First-principles data

[transition-state theory on HSE06-D3(BJ)//r2SCAN+rVV10] non-crystalline Al₂O₃ with 7.2 surface OH groups per square nanometer, MoO2Cl2 adsorbed on a full inhibitor layer of 1,2-ethanedithiol (bound by ethanedithiol + OH* → C2H5S2* + H2O; 2.7 per nm²), 1.11 nm² cell (remark: not checked against measurements; one patch of a glass that a learned potential made; the slab has a lower form; with estimated vibrations): Arrhenius activation energy for molecular desorption (400 °C) = 1.23 eV, 250 °C rate constant for desorption as the intact molecule, as log10(k/s⁻¹) = 6.7, 400 °C rate constant for desorption as the intact molecule, as log10(k/s⁻¹) = 9.4, 550 °C rate constant for desorption as the intact molecule, as log10(k/s⁻¹) = 11.0
[transition-state theory on rev-vdW-DF2//r2SCAN+rVV10] SiOCH, modeled as methylated amorphous SiO₂ with 2.8 Si-CH₃ and 1.4 OH per nm², 1,2-ethanedithiol adsorbed, 1.45 nm² cell (remark: not checked against measurements; one patch of a glass that a learned potential made; the slab may have a lower form): Arrhenius activation energy for molecular desorption (250 °C) = 0.66 eV, 150 °C rate constant for desorption as the intact molecule, as log10(k/s⁻¹) = 8.5, 250 °C rate constant for desorption as the intact molecule, as log10(k/s⁻¹) = 10.0, 350 °C rate constant for desorption as the intact molecule, as log10(k/s⁻¹) = 11.0, 450 °C rate constant for desorption as the intact molecule, as log10(k/s⁻¹) = 11.7
[transition-state theory on optB88-vdW//r2SCAN+rVV10] bare W(110), HfI4 adsorbed on a full inhibitor layer of bis(dimethylamino)dimethylsilane (bound by SiMe2(NMe2)2 → SiC4H12N* + C2H6N*; 1.3 per nm²), less one molecule per cell,, 1.48 nm² cell (remark: not checked against measurements; with estimated vibrations): Arrhenius activation energy for molecular desorption (250 °C) = 3.73 eV, 150 °C rate constant for desorption as the intact molecule, as log10(k/s⁻¹) = -25.7, 250 °C rate constant for desorption as the intact molecule, as log10(k/s⁻¹) = -17.2, 350 °C rate constant for desorption as the intact molecule, as log10(k/s⁻¹) = -11.4
[transition-state theory on rev-vdW-DF2//r2SCAN+rVV10] bare copper(111), MoCl5 adsorbed on a full inhibitor layer of 3-hexyne (bound by hexyne → C6H9* + ½ H2; 2.7 per nm²), less one molecule per cell,, 1.48 nm² cell (remark: not checked against measurements; the inhibitors move aside, over an unknown barrier; with estimated vibrations): Arrhenius activation energy for molecular desorption (400 °C) = 2.49 eV, 250 °C rate constant for desorption as the intact molecule, as log10(k/s⁻¹) = -6.3, 400 °C rate constant for desorption as the intact molecule, as log10(k/s⁻¹) = -1.0, 550 °C rate constant for desorption as the intact molecule, as log10(k/s⁻¹) = 2.4
[transition-state theory on ωB97M-V//r2SCAN+rVV10] amorphous Si3N4 with 4.3 NH2 and 4.3 NH per nm², TiBr4 adsorbed, 1.16 nm² cell (remark: not checked against measurements; includes a surface proton's move; one patch of a glass that a learned potential made; the slab has a lower form): Arrhenius activation energy for molecular desorption (250 °C) = 1.81 eV, 150 °C rate constant for desorption as the intact molecule, as log10(k/s⁻¹) = -3.8, 250 °C rate constant for desorption as the intact molecule, as log10(k/s⁻¹) = 0.3, 350 °C rate constant for desorption as the intact molecule, as log10(k/s⁻¹) = 3.1, 450 °C rate constant for desorption as the intact molecule, as log10(k/s⁻¹) = 5.1
[transition-state theory on optB88-vdW//r2SCAN+rVV10] bare molybdenum(110), MoOCl4 adsorbed on a full inhibitor layer of acetylacetone (enol) (bound by Hacac → C5H7O2* + ½ H2; 3.3 per nm²), 1.54 nm² cell (remark: not checked against measurements; each molecule is taken to wait as the bound ion; the adsorbed precursor is ionized, so this holds only at about one per cell; with estimated vibrations): Arrhenius activation energy for molecular desorption (400 °C) = 1.79 eV, 250 °C rate constant for desorption as the intact molecule, as log10(k/s⁻¹) = -0.7, 400 °C rate constant for desorption as the intact molecule, as log10(k/s⁻¹) = 3.2, 550 °C rate constant for desorption as the intact molecule, as log10(k/s⁻¹) = 5.6
[transition-state theory on HSE06-D3(BJ)//r2SCAN+rVV10] non-crystalline HfO₂ with 6.7 surface OH groups per square nanometer, pentakis(dimethylamido)tantalum adsorbed, 1.19 nm² cell (remark: not checked against measurements; a lower, reacted state exists; one patch of a glass that a learned potential made): Arrhenius activation energy for molecular desorption (250 °C) = 1.35 eV, 150 °C rate constant for desorption as the intact molecule, as log10(k/s⁻¹) = 4.1, 250 °C rate constant for desorption as the intact molecule, as log10(k/s⁻¹) = 7.2, 350 °C rate constant for desorption as the intact molecule, as log10(k/s⁻¹) = 9.3, 450 °C rate constant for desorption as the intact molecule, as log10(k/s⁻¹) = 10.7
[transition-state theory on optB88-vdW//r2SCAN+rVV10] hydroxylated m-ZrO₂(1̄11) with 4.5 bridging OH/nm², bis(ethylcyclopentadienyl)ruthenium adsorbed on a full inhibitor layer of butylphosphonic acid (bound by BuPO3H2 + OH* → PC4H10O3* + H2O; 4.5 per nm²), 1.33 nm² cell (remark: not checked against measurements; the reference layer relaxed to a lower form; with estimated vibrations): Arrhenius activation energy for molecular desorption (250 °C) = 0.98 eV, 150 °C rate constant for desorption as the intact molecule, as log10(k/s⁻¹) = 6.6, 250 °C rate constant for desorption as the intact molecule, as log10(k/s⁻¹) = 8.8, 350 °C rate constant for desorption as the intact molecule, as log10(k/s⁻¹) = 10.3
[transition-state theory on optB88-vdW//r2SCAN+rVV10] bare ruthenium(0001), (1,3-cyclohexadiene)(p-cymene)ruthenium adsorbed on a full inhibitor layer of acetylacetone (enol) (bound by Hacac → C5H7O2* + ½ H2; 2.5 per nm²), 1.57 nm² cell (remark: not checked against measurements; with estimated vibrations): Arrhenius activation energy for molecular desorption (250 °C) = 1.12 eV, 150 °C rate constant for desorption as the intact molecule, as log10(k/s⁻¹) = 5.6, 250 °C rate constant for desorption as the intact molecule, as log10(k/s⁻¹) = 8.2, 350 °C rate constant for desorption as the intact molecule, as log10(k/s⁻¹) = 9.9
[transition-state theory on optB88-vdW//r2SCAN+rVV10] bare cobalt(0001), (benzene)(1,3-cyclohexadiene)ruthenium adsorbed, 0.84 nm² cell (remark: not checked against measurements; crowded by its periodic images; the adsorbed molecule has a nearly broken bond): Arrhenius activation energy for molecular desorption (250 °C) = 1.92 eV, 150 °C rate constant for desorption as the intact molecule, as log10(k/s⁻¹) = -5.2, 250 °C rate constant for desorption as the intact molecule, as log10(k/s⁻¹) = -0.8, 350 °C rate constant for desorption as the intact molecule, as log10(k/s⁻¹) = 2.2, 450 °C rate constant for desorption as the intact molecule, as log10(k/s⁻¹) = 4.3
[transition-state theory on r2SCAN+rVV10] TiN (100), bare, tricarbonyl(trimethylenemethane)ruthenium adsorbed on a full inhibitor layer of ethanethiol (bound by EtSH → C2H5S* + ½ H2; 5.0 per nm²), less one molecule per cell,, 1.78 nm² cell (remark: not checked against measurements; with estimated vibrations): Arrhenius activation energy for molecular desorption (250 °C) = 1.07 eV, log10(A_des / s⁻¹) for molecular desorption at 250 °C = 19.3, 150 °C rate constant for desorption as the intact molecule, as log10(k/s⁻¹) = 6.6, 250 °C rate constant for desorption as the intact molecule, as log10(k/s⁻¹) = 9.0, 350 °C rate constant for desorption as the intact molecule, as log10(k/s⁻¹) = 10.7
[transition-state theory on r2SCAN+rVV10] non-crystalline Ta₂O₅ with 4.7 surface OH groups per square nanometer, RuO4 adsorbed, 1.27 nm² cell (remark: not checked against measurements; one patch of a glass that a learned potential made; the slab has a lower form): Arrhenius activation energy for molecular desorption (250 °C) = 0.65 eV, log10(A_des / s⁻¹) for molecular desorption at 250 °C = 15.7, 150 °C rate constant for desorption as the intact molecule, as log10(k/s⁻¹) = 8.0, 250 °C rate constant for desorption as the intact molecule, as log10(k/s⁻¹) = 9.5, 350 °C rate constant for desorption as the intact molecule, as log10(k/s⁻¹) = 10.4, 450 °C rate constant for desorption as the intact molecule, as log10(k/s⁻¹) = 11.1